DFT results

crystal & system & functional & remark & energy relative to the wurtzite phase [meV per formula unit] \\
\hline
sphalerite-type GaN with Be and Si occupying 4.17% and 4.17% of the cation sublattice, respectively & stress-free, one quasi-random Ga44Be2Si2N48 cell & DFT-PBEsol & not checked against measurements & 15.2 \\
rock salt AlN with Ca on 4.17% of the cation sites and Sn on 4.17% of the cation sites & stress-free, one quasi-random Al44Ca2Sn2N48 cell & r²SCAN+rVV10 & this method missed its lab check & 340.7 \\
zinc blende BeO with Zn on 25% of the cation sites & stress-free, one quasi-random Be36Zn12O48 cell & DFT-r2SCAN & not checked against measurements & 16.9 \\
Ga-doped layered hexagonal ZnO with charge-compensating cation vacancies (Ga on 12.5%, vacancies on 6.25% of cation sites), layers held flat & stress-free, one quasi-random Zn39Ga6O48 cell & DFT-PBEsol & not checked against measurements & 76.5 \\
layered hexagonal (held flat) ZnO with Li on 16.7% of the cation sites and Ga on 16.7% of the cation sites & stress-free, one quasi-random Zn32Li8Ga8O48 cell & DFT-PBEsol & not checked against measurements & 82.1 \\
beryllium and titanium co-doped AlN, rocksalt phase, at 16.7% and 16.7% of the cation sites, respectively & stress-free, one quasi-random Al32Be8Ti8N48 cell & DFT-r2SCAN & the same calculation in r2SCAN+rVV10 missed its lab check & 261.0 \\
sphalerite-type AlN with Zn and W occupying 12.5% and 4.17% of the cation sublattice, respectively & stress-free, one quasi-random Al40Zn6W2N48 cell & DFT-PBEsol & not checked against measurements & 23.3 \\
zinc blende GaN with Li on 8.33% of the cation sites and P on 8.33% of the cation sites & stress-free, one quasi-random Ga40Li4P4N48 cell & DFT-PBEsol & not checked against measurements & -60.0 \\
GaN with dual cation substitution by Be (12.5%) and Ge (12.5%) in the layered-hexagonal (h-BN-type) phase, layers held planar & stress-free, one quasi-random Ga36Be6Ge6N48 cell & r²SCAN+rVV10 & not checked against measurements & 458.9 \\
beryllium and germanium co-doped AlN, rocksalt phase, at 12.5% and 12.5% of the cation sites, respectively & stress-free, one quasi-random Al36Be6Ge6N48 cell & DFT-PBEsol & the same calculation in r2SCAN+rVV10 missed its lab check & 340.4 \\
P-substituted zinc blende Al$_{0.75}$Sc$_{0.25}$N (4.17% of anion sites) & stress-free, one quasi-random Al36Sc12P2N46 cell & HSE06 on r²SCAN+rVV10 geometries & not checked against measurements & 104.9 \\
boron and gadolinium co-doped AlN, rocksalt phase, at 4.17% and 4.17% of the cation sites, respectively & stress-free, one quasi-random Al44B2Gd2N48 cell & DFT-r2SCAN & the same calculation in r2SCAN+rVV10 missed its lab check & 413.3 \\
vacancy-compensated In-doped rocksalt ZnO (In on 8.33% and vacancies on 4.17% of all cation sites) & stress-free, one quasi-random Zn42In4O48 cell & DFT-PBEsol & the same calculation in r2SCAN+rVV10 missed its lab check & 145.4 \\
GaN with dual cation substitution by Be (4.17%) and Sn (4.17%) in the layered-hexagonal (h-BN-type) phase, layers held planar & stress-free, one quasi-random Ga44Be2Sn2N48 cell & DFT-PBEsol & not checked against measurements & 444.9 \\
magnesium and zirconium co-doped Al$_{0.75}$Sc$_{0.25}$N, rocksalt phase, at 4.17% and 4.17% of the cation sites, respectively & stress-free, one quasi-random Al32Sc12Zr2Mg2N48 cell & HSE06 on r²SCAN+rVV10 geometries & the same calculation in r2SCAN+rVV10 missed its lab check & 129.5 \\
layered hexagonal (held flat) AlN with Ga on 8.33% of the cation sites and Y on 8.33% of the cation sites & stress-free, one quasi-random Al40Ga4Y4N48 cell & DFT-PBEsol & not checked against measurements & 207.5 \\
sphalerite-type GaN with Mg and Mo occupying 6.25% and 2.08% of the cation sublattice, respectively & stress-free, one quasi-random Ga44Mg3MoN48 cell & DFT-PBEsol & not checked against measurements & 6.2 \\
sphalerite-type AlN with In and Lu occupying 4.17% and 4.17% of the cation sublattice, respectively & stress-free, one quasi-random Al44In2Lu2N48 cell & DFT (LDA) & not checked against measurements & 46.4 \\
Al$_{0.75}$Sc$_{0.25}$N in the layered hexagonal phase constrained to stay flat, with As replacing 4.17% of the anions & stress-free, one quasi-random Al36Sc12N46As2 cell & DFT (LDA) & not checked against measurements & 161.0 \\
ZnO with dual cation substitution by Na (16.7%) and Ga (16.7%) in the layered-hexagonal (h-BN-type) phase, layers held planar & stress-free, one quasi-random Zn32Na8Ga8O48 cell & r²SCAN+rVV10 & not checked against measurements & 59.6 \\
rocksalt-structured AlN with substitutional Y at a cation fraction of 25% & stress-free, one quasi-random Al36Y12N48 cell & DFT (LDA) & the same calculation in r2SCAN+rVV10 missed its lab check & 86.2 \\
Al$_{0.67}$Sc$_{0.33}$N with dual cation substitution by Mg (4.17%) and Hf (4.17%) in the layered-hexagonal (h-BN-type) phase, layers held planar & stress-free, one quasi-random Al28Sc16Hf2Mg2N48 cell & DFT (LDA) & not checked against measurements & 6.2 \\
zincblende Al$_{0.67}$Sc$_{0.33}$N containing substitutional Hf (2.08 at.%, cation basis) and C (2.08 at.%, anion basis) & stress-free, one quasi-random Al31Sc16HfCN47 cell & DFT (LDA) & not checked against measurements & 113.7 \\
rock salt Zn0.67Mg0.33O with Se on 8.33% of the anion sites & stress-free, one quasi-random Zn32Mg16O44Se4 cell & DFT-r2SCAN & the same calculation in r2SCAN+rVV10 missed its lab check & 181.4 \\
Al$_{0.67}$Sc$_{0.33}$N with dual cation substitution by Ca (2.08%) and Si (2.08%) in the layered-hexagonal (h-BN-type) phase, layers held planar & stress-free, one quasi-random Al30Sc16SiCaN48 cell & HSE06 on r²SCAN+rVV10 geometries & not checked against measurements & 81.9 \\
layered hexagonal phase of ZnS with a magnesium cation fraction of 4.17%, constrained to stay flat & stress-free, one quasi-random Zn46Mg2S48 cell & DFT (LDA) & not checked against measurements & 346.6 \\
rs-Al$_{0.67}$Sc$_{0.33}$N doped with 4.17 cation% Hf and 4.17 anion% C & stress-free, one quasi-random Al30Sc16Hf2C2N46 cell & DFT-PBEsol & the same calculation in r2SCAN+rVV10 missed its lab check & 26.5 \\